Within transition-state theory on r2SCAN+rVV10 (no better than guessing on published processes), the initial uptake of Mo(CO)6 after the inhibitor acetylacetone (enol) (100 Pa; a full layer wherever it stays) on bare Mo(110) versus amorphous SiO2 with 4.1 OH per nm² (precursor at 10 Pa) (remark: this method missed its lab check on sticking probabilities; first steps on ideal surfaces, not a film's selectivity; one patch of a glass that a learned potential made; the limits are for a further step that takes 1 s or no time; the slab has a lower form; this approach missed its lab check on selectivity; uptake on Mo(110) is rough) is found to have a lower limit of log10 of the uptake rate on Mo(110) over that on SiO2 (150 °C) of -15.9, a lower limit of log10 of the uptake rate on Mo(110) over that on SiO2 (250 °C) of -15.7, a lower limit of log10 of the uptake rate on Mo(110) over that on SiO2 (350 °C) of -13.8, a upper limit of log10 of the uptake rate on Mo(110) over that on SiO2 (150 °C) of -7.8, a upper limit of log10 of the uptake rate on Mo(110) over that on SiO2 (250 °C) of -6.9 and a upper limit of log10 of the uptake rate on Mo(110) over that on SiO2 (350 °C) of -6.3.